DFT results

Crystal, Symmetry, Case, Theory, Result
AlAu2InZn, No. 156, -, r2SCAN, "near-Fermi-level density of states (DOS, window half-width ≈ 0.2 eV) 0.258 states/eV per atom; ħω_p (directional average) 7.419 eV; ab-plane unscreened plasma frequency 7.802 eV; intraband plasma energy for polarisation parallel to the c axis 6.586 eV; ρ × λ (directional average) 11.48 10⁻¹⁶ Ω m²; resistivity–mean free path product in the basal plane 10.48 10⁻¹⁶ Ω m²"
OsSiZr, No. 189, in the unit cell of ZrOsGe, HSE06, "near-Fermi-level density of states (DOS, window half-width ≈ 0.2 eV) 0.389 states/eV per atom"
Ge2Ru2Y, No. 139, in the unit cell of CaRu2Ge2, LDA, "near-Fermi-level density of states (DOS, window half-width ≈ 0.2 eV) 0.565 states/eV per atom"
RuW5, No. 65, -, v2-sregTM, "near-Fermi-level density of states (DOS, window half-width ≈ 0.2 eV) 0.836 states/eV per atom"